{"compound": "Sn2GeSi", "space_group": "P-3m1", "system": "(10-10) surface, 11.0 Å film, hydrogen-capped", "method": "DFT-LDA", "near-Fermi-level density of states (DOS, window half-width ≈ 0.2 eV) [states/eV per atom]": 0.044}
{"compound": "Ru2Si(001)", "space_group": "C2/m", "system": "10.8 Å thick film", "method": "DFT (PBEsol)", "near-Fermi-level density of states (DOS, window half-width ≈ 0.2 eV) [states/eV per atom]": 0.738}
{"compound": "Fe6Ge2P", "space_group": "P-62m", "method": "hybrid DFT (HSE06)", "near-Fermi-level density of states (DOS, window half-width ≈ 0.2 eV) [states/eV per atom]": 0.264, "spin polarization around the Fermi energy [%]": 0.47, "maximum local spin moment [Bohr magnetons]": 2.988}
{"compound": "NiV2Si2(001)", "space_group": "C2/m", "system": "22.8 Å thick film", "method": "DFT (PBEsol)", "near-Fermi-level density of states (DOS, window half-width ≈ 0.2 eV) [states/eV per atom]": 0.683}